First-principles data

low-cristobalite SiO2(101) carrying 4.9 single (Q³) SiOH groups per 100 Å², reaction O-SiH2I* + OH → O-SiHI* + H2O (hydrogen abstraction by a radical; following O-H* + SiH2I2 → O-SiH2I* + HI; the grafted Si is bonded to one O of the surface), periodic cell with a 1.63 nm² cross section
functional: HSE06-D3(BJ)//r2SCAN+rVV10
remark: not checked against measurements; a lower path may exist; depends by tenths of an eV on whether the radical is hydrogen-bonded; depends on whether the radical takes a hydrogen bond; the saddle may be that of another motion
activation energy E_a measured from the adsorbed state: 0.17 eV
transition state energy E_TS referenced to the non-interacting reactants: -0.16 eV
ΔE‡_rev (adsorbed products → TS): 1.72 eV
overall barrier height including desorption, max(E_j − E_i) over all states i and later states j: 0.53 eV

reaction Mo(CH2CHCH2)Cp(CO)2* → Mo(CH2CHCH2)Cp(CO)* + CO* on Mo(111)
functional: rev-vdW-DF2
molybdenum-carbon distance in the activated complex (bond being broken): 3.14 angstrom
ν_imag of the transition state (magnitude, slab frozen): 89 cm-1
q_Bader(ads) at the TS: -3.03 e
ZPE difference between transition state and initial state: -0.08 eV

amorphous In-Zn oxide (In:Zn = 2:1), O atom (bonded to 3 In; 3.11 Å from the defect) at interstitial H (charge -1; as H on metal; nearest metals Zn at 1.6 Å, Zn at 2.2 Å, Zn at 2.7 Å, In at 2.8 Å and Zn at 3.0 Å)
functional: HSE06 on r2SCAN geometries
remark: such values missed their lab check; a learned potential made the glass; usually not the lowest form at this charge; includes a lasting rearrangement of the glass
C_Q(¹⁷O): 5.18 MHz

protolytic elimination of HF from SiHF3 + H2 to form SiH2F2 in the gas phase
functional: PBE0-D3(BJ)//ωB97X-D3(BJ)
remark: the same calculation in ωB97M-V missed its lab check on activation energies
enthalpy of the singlet transition state relative to the separated reactants at 298 K: 240.5 kJ mol⁻¹

rutile SnO2 [P42/mnm], Nb on Sn's site, in its lowest form at each charge
functional: DD-r2SCAN
remark: not checked against measurements
relaxation volume ΔV_rel of the +1 charge state, Fermi energy at the valence band edge: -2.1 Å3
charge-state +1 relaxation volume, Fermi level pinned to the conduction band edge: 6.5 Å3
∂E^f/∂ε_biax, (001) plane, tensile ε > 0, q = +1, E_F = VBM: 31 meV/%
dE^f/dε under [100] uniaxial tension, charge state +1, E_F = E_V: 6 meV/%

hydroxylated (-111) face of monoclinic-phase ZrO2 bearing 4.5 bridging OH groups per square nanometer, C atom (bonded to 3 H and N; C-N 1.42 Å) of intact adsorbed Ta(NMe2)5, surface coverage 0.75 nm⁻²
functional: r2SCAN on r2SCAN+rVV10 geometries
remark: at best metastable, as a reacted form is lower; a bond of the surface opens
net Bader charge of the carbon atom in the ground state: 0.38 e
Q_Bader of C (final state, incl. core-hole charge): -0.73 e
increase in the adsorbate's Bader electron population with the core hole (an overestimate of the charge transfer): 0.10

ZnInGaO4 [R3m], ordered model
functional: DFT (PBEsol)
on-site force constant of Zn along the stiffest direction: 10.5 eV/Å²

ZrCl4 on mixed Cl/NH-terminated β-Si3N4(0001), 6.0 Cl and 6.0 NH per nm², associative (non-dissociative) adsorption at 0.67 nm⁻²
functional: rev-vdW-DF2//r2SCAN+rVV10
remark: not checked against measurements
ΔE_ads (negative means binding): -0.30 eV

bare (101)-oriented anatase TiO2 substrate, ordered monolayer of the phosphonic acid C11H23O3P (R-PO(OH)2 → RPO3H* + H*, R = undec-10-enyl, H* on a surface anion), Γ = 2.58 molecules nm⁻², 1/cell
functional: BEEF-vdW on rev-vdW-DF2 geometries
remark: not checked against measurements
grafting energy per molecule from the vapour onto the ungrafted surface (favourable when negative): -2.32 eV

In-Ga-Zn oxide (amorphous, 2:1:3 metal atomic ratio), O atom (bonded to 2 In, 1 Ga and 1 Zn at 1.88 to 2.37 Å), defect-free, melt-quenched sample 3
functional: LAK on r2SCAN geometries
remark: such values missed their lab check; a learned potential made the glass
C_Q(¹⁷O): 1.31 MHz

4H-SiC [P63mc], Al on Si's site next to interstitial F, in its lowest form at each charge
functional: HSE06 hybrid DFT
remark: the pair may not be bound; not checked against measurements
lowest of the three principal elastic dipole components, charge -2, Fermi level pinned to the VBM (positive = lattice dilation): 14.5 eV
second-largest principal value of the elastic dipole tensor P_ij at q = -2 with the Fermi level at the valence band edge (positive sign for expansion): 15.3 eV
largest principal elastic dipole component, q = -2, Fermi level referenced to and set at the VBM (positive sign for lattice dilation): 24.7 eV

Si3N4/Al0.25Ga0.75N (polar faces), Ga atom (bonded to 3 N at 1.95 to 2.07 Å and 1 Si at 2.40 Å; 1.8 Å from the defect's centre; 0.6 Å into the Al0.25Ga0.75N from the interface at the metal face (0001) of Al0.25Ga0.75N) at an N vacancy (charge -1; 1.2 Å into the amorphous Si3N4 from the interface at the metal face (0001) of Al0.25Ga0.75N) in a stack
functional: HSE06 ΔSCF
remark: atoms' shifts narrowly missed their lab check; one small model of the interface
Ga 2p BE shift vs. the same atom without the defect: -0.48 eV